- monoclinic PtPdTe₂Se₂ (P2/m): PET-OMat-S (machine-learned potential) heat of formation -0.34 eV per atom
- InAlN2 (P3m1): PET-OMat-S+D3(BJ) (machine-learned potential) heat of formation -0.68 eV per atom
- orthorhombic NbZr₃O₈ (Pmm2): MACE-MPA-0 (machine-learned potential) heat of formation -3.23 eV per atom
- monoclinic ordered InP₀.₅As₀.₂₅Sb₀.₂₅ (C2): PET-OMat-S (machine-learned potential) heat of formation -0.17 eV per atom
- orthorhombic TaScAl₂O₇ (Cmmm): MACE-MPA-0 (machine-learned potential) heat of formation -2.88 eV per atom
- tetragonal Sn₂MgBaO₆ (P4/mmm): LAK (remark: doubtful: it includes the strain energy of another functional's geometry) heat of formation -2.15 eV per atom
- trigonal In₂Cu₃Li (P3̄m1): revTPSS (remark: doubtful: it includes the strain energy of another functional's geometry) heat of formation 0.18 eV per atom
- trigonal HfSi₄C₅ (P3m1): PBEsol heat of formation -0.14 eV per atom
- Cr₃Se₄, sheet: PET-OMat-S (machine-learned potential) heat of formation -0.41 eV per atom
- orthorhombic FeZnNa₂F₇ (Ima2): PBE+U heat of formation -2.80 eV per atom
- rhombohedral ordered Sc₀.₈In₀.₂N (R3̄m): LDA (remark: doubtful: it includes the strain energy of another functional's geometry) heat of formation -1.85 eV per atom
- rhombohedral SnGeSb₂Te₅ (R3m): LDA heat of formation -0.12 eV per atom